First-principles data

| Formula | Space group | Case | Theory | Remark | Highest optical phonon frequency at Γ [cm⁻¹] |
|---|---|---|---|---|---|
| Bi<sub>3</sub>N<sub>5</sub> | Imm2 | - | PET-OMat-S (machine-learned potential) | without LO-TO splitting | 557 |
| B2 FeCo | - | (001)-plane biaxial strain: +1% | SevenNet-l3i5 (machine-learned potential) | without LO-TO splitting | 176 |
| Nb<sub>2</sub>YLaO<sub>8</sub> | C2 | - | GGA-PBE | without LO-TO splitting | 782 |
| La<sub>2</sub>GeCl<sub>2</sub> | R-3m | - | rev-vdW-DF2 | without LO-TO splitting | 201 |
| Al<sub>3</sub>Ga<sub>3</sub>N<sub>5</sub>Sb | Cm | - | PET-OMAD-S (machine-learned potential) | without LO-TO splitting | 752 |
| SnSiO<sub>4</sub> | C2 | - | SevenNet-0 (machine-learned potential) | without LO-TO splitting | 1059 |
| Ge<sub>2</sub>Ga<sub>2</sub>Te<sub>5</sub> | P-3m1 | in the Ge<sub>2</sub>Sc<sub>2</sub>Te<sub>5</sub> lattice | rVV10 | without LO-TO splitting | 162 |
| V<sub>2</sub>Zr | Fd-3m | in the ZrFe<sub>2</sub> lattice | GGA-PBEsol | without LO-TO splitting | 366 |
| rock-salt ZrN | Fm-3m | - | GGA-PBE | without LO-TO splitting | 477 |
| fluorite-type CoSi2 | Fm-3m | -3% biaxial strain in the (001) plane, other dimensions held | GFN1-xTB (tight binding) | without LO-TO splitting | 401 |
| AlGa<sub>2</sub>As<sub>3</sub> | P3m1 | (0001)-plane biaxial strain: +2.4% | GGA-PBEsol | without LO-TO splitting | 356 |
| Fe<sub>3</sub>RuC<sub>4</sub> | R3 | - | PET-OMat-S (machine-learned potential) | without LO-TO splitting | 762 |